Simulation summary

| compound | symmetry | system | functional | remark | result |
|---|---|---|---|---|---|
| Rh (elemental rhodium) | Fm-3m, no. 225 | (7 7 -1) surface plane, unreconstructed, vicinal to (110) | RPBE on rescaled PBEsol geometries | not checked against measurements | surface energy per unit area 2.1 J/m2 |
| t-Hf0.5Zr0.5O2 (101) slab in vacuum (P42/nmc, 5 cation layers) | - | indexed on a 3.6 × 3.6 × 5.2 Å cell, Hf and Zr in alternate planes, with 5 H2O taken up on each face per 45 Å² cell | PBEsol on r²SCAN+rVV10 geometries | the same calculation in r2SCAN+rVV10 missed its lab check; it may have no barrier to the lower form; only metastable | surface energy per unit area (mean of both faces, relative to the crystal and free H2O at 0 K) -0.6 J/m2 |
| unsupported (211) nanosheet comprising 5 cationic layers of antipolar Pbca-ZrO2 | - | indexed on a 10.1 × 5.3 × 5.1 Å cell, at +1.5% biaxial strain, bare | PBEsol on r²SCAN+rVV10 geometries | not checked against measurements; it may have no barrier to the lower form; only metastable | surface energy per unit area (mean of both faces, relative to the equally strained crystal) 1.3 J/m2; E − E_bulk(monoclinic P21/c, unstrained) 430.7 meV per cation; absolute difference in E_vac between the top and bottom surfaces 0.00 eV |